At the HSE06 on r2SCAN geometries level, an In atom (bonded to 6 O at 2.10 to 2.34 Å) in low-density non-crystalline InGaZnO₄ (mass density 5.53 g/cm³) (no defects, quench #2) (remark: such values missed their lab check, which had only other elements; a learned potential made the glass) shows a quadrupole coupling C_Q of ¹¹⁵In of -197 MHz.

According to RPBE//rev-vdW-DF2, the surface reaction Ta(NH₃)F₅* → TaF₅* + NH₃* on the N termination of ε-phase TaN(101̄1) (remark: the barrier may be far too high, as the path may not begin at the reactant's lowest pose) has an activation barrier from the adsorbed reactant of 1.15 eV.

At the r2SCAN-D4//ωB97X-D3(BJ) level, gaseous WOCl4(SMe2) (name: tetrachloro(dimethyl sulfide)oxotungsten) (remark: not checked against measurements) shows a vertical ionization energy of 9.34 eV, a vertical electron affinity of 2.80 eV, an adiabatic electron affinity of 3.07 eV and an anion vertical detachment energy of 3.22 eV.

According to r2SCAN+rVV10//rev-vdW-DF2, the elementary step Si₂H₆_ad → 2 SiH₃_ad on Si-terminated CoSi₂(111) (remark: the same calculation in rev-vdW-DF2 missed its lab check) has an energy of the transition state relative to the gas-phase reactant of 0.39 eV.